{"formula": "cubic ordered Ga₀.₇₅Al₀.₂₅P", "sg": "P-43m, #215", "case": "Ti substituting for Al (Ti_Al), ordered structure, atoms exchanged with the bulk elements", "xc": "r2SCAN with HSE06 band edges", "remark": "not checked against measurements", "energy of defect formation with the Fermi level at the gap centre [eV]": 0.93, "most stable charge state with the Fermi level at midgap [e]": 0.00}
{"formula": "MgAl2O4 spinel", "sg": "Fd-3m", "case": "Sr on Mg's site, with the pure elements as reservoirs", "xc": "HSE06", "remark": "not checked against measurements", "energy of defect formation with the Fermi level at the gap centre [eV]": 2.21, "most stable charge state with the Fermi level at midgap [e]": 0.00, "formation energy (charge +2, Fermi level at VBM) [eV]": 1.51, "formation energy (charge +1, Fermi level at VBM) [eV]": 1.78, "formation energy (charge 0, Fermi level at VBM) [eV]": 2.21}
{"formula": "luzonite-type Ga₀.₇₅Al₀.₂₅As", "case": "Co interstitial (Coᵢ), ordered structure, atoms exchanged with the bulk elements", "xc": "r2SCAN with HSE06 band edges", "remark": "a lower state may be missing; not checked against measurements", "energy of defect formation with the Fermi level at the gap centre [eV]": 1.84, "most stable charge state with the Fermi level at midgap [e]": 1}
{"formula": "orthorhombic antimony(III) selenide", "case": "Na interstitial (Naᵢ), each chemical potential set to the energy per atom of the pure element", "xc": "rev-vdW-DF2 with HSE06 band edges", "remark": "a lower state may be missing; not checked against measurements", "energy of defect formation with the Fermi level at the gap centre [eV]": -0.99, "most stable charge state with the Fermi level at midgap [e]": 1}
{"formula": "Al2SbAs", "sg": "P-4m2", "case": "Ir on Al's site, an ordered alloy, with the pure elements as reservoirs", "xc": "rev-vdW-DF2 with HSE06 band edges", "remark": "not checked against measurements", "energy of defect formation with the Fermi level at the gap centre [eV]": 2.26, "most stable charge state with the Fermi level at midgap [e]": 0.00}
{"formula": "rhombohedral barium titanium oxide", "case": "Gd substituting for Ba (Gd_Ba), each chemical potential set to the energy per atom of the pure element", "xc": "r2SCAN with HSE06 band edges", "remark": "the guest's 4f shell is frozen; not checked against measurements", "energy of defect formation with the Fermi level at the gap centre [eV]": -1.67, "most stable charge state with the Fermi level at midgap [e]": 1}
{"formula": "cubic ordered Ga₀.₈₇₅Al₀.₁₂₅As", "sg": "F-43m, #216", "case": "Ta substituting for Al (Ta_Al), ordered structure, atoms exchanged with the bulk elements", "xc": "HSE06", "remark": "a hybrid suits this metal reservoir poorly; not checked against measurements", "energy of defect formation with the Fermi level at the gap centre [eV]": 2.70, "most stable charge state with the Fermi level at midgap [e]": 0.00, "formation energy (charge +2, Fermi level at VBM) [eV]": 1.92, "formation energy (charge +1, Fermi level at VBM) [eV]": 2.08, "formation energy (charge 0, Fermi level at VBM) [eV]": 2.70}
{"formula": "GaAlSb2", "sg": "P-4m2", "case": "Sr on Ga's site, an ordered alloy, with the pure elements as reservoirs", "xc": "r2SCAN+rVV10 with HSE06 band edges", "remark": "not converged with the cell's size; not checked against measurements", "energy of defect formation with the Fermi level at the gap centre [eV]": 0.46, "most stable charge state with the Fermi level at midgap [e]": -1}
{"formula": "cubic ordered In₀.₂₅Al₀.₇₅P", "sg": "P-43m, #215", "case": "Sn substituting for Al (Sn_Al), ordered structure, atoms exchanged with the bulk elements", "xc": "HSE06", "remark": "a lower state may be missing; not checked against measurements", "energy of defect formation with the Fermi level at the gap centre [eV]": 1.46, "most stable charge state with the Fermi level at midgap [e]": 1, "formation energy (charge +1, Fermi level at VBM) [eV]": 0.26}
{"formula": "B-tantalum(V) oxide", "case": "C interstitial (Cᵢ), each chemical potential set to the energy per atom of the pure element", "xc": "HSE06", "remark": "a lower state may be missing; not checked against measurements", "energy of defect formation with the Fermi level at the gap centre [eV]": 0.23}
{"formula": "clausthalite (lead(II) selenide)", "case": "Ge substituting for Se (Ge_Se), each chemical potential set to the energy per atom of the pure element", "xc": "r2SCAN+rVV10 with HSE06 band edges", "remark": "not checked against measurements", "energy of defect formation with the Fermi level at the gap centre [eV]": 2.77, "most stable charge state with the Fermi level at midgap [e]": -2}
{"formula": "stibnite Sb2S3", "sg": "Pnma", "case": "F on S's site, on the 4c site with 3 Sb neighbours at a mean 2.75 Å, with the pure elements as reservoirs", "xc": "rev-vdW-DF2 with HSE06 band edges", "remark": "not checked against measurements", "energy of defect formation with the Fermi level at the gap centre [eV]": -2.24, "most stable charge state with the Fermi level at midgap [e]": 1}